Computed values

DD-PBE0 on HSE06 geometries run on zinc-blende gallium(III) phosphide, O–vacancy defect pair (O_P–V_Ga), charge -1, spin 1/2, about C1 symmetry, nucleus: P with 3 Ga at 2.33 to 2.37 Å, with the most spin finished: atomic spin population (Voronoi partitioning) = 0.358 electrons
r²SCAN run on AlP (F-43m) with C on 1.56% of the P sites (3.8×10²⁰ cm⁻³), periodic array of neutral dopants, at the undoped r2SCAN lattice, no spin-orbit coupling (remark: not checked against measurements) finished: distance of the Fermi level below the top of the valence band when as many holes are added to the undoped host's rigid bands = 0.080 eV, N(EF) of the undoped host with rigid bands at the same hole concentration = 6.9e+21 per eV per cm³
PBEsol run on Si-doped Σ13 (510)[001] symmetric tilt grain boundary in fcc Cu, one solute atom per 0.98 nm² (remark: only its sign in r2SCAN was checked against measurements) finished: Δ(2γ_int) per solute atom in the Rice-Wang model, solute in the as-cleaved position (negative = embrittling) = 0.00 eV
PBEsol on r²SCAN geometries run on zirconium monocarbide (ZrC) (Fm-3m), Ag atom occupying a Zr lattice site (Ag_Zr) (remark: not checked against measurements) finished: defect formation energy of dissolved Ag, chemical potentials fixed by bulk Ag and bulk Zr = 7.30 eV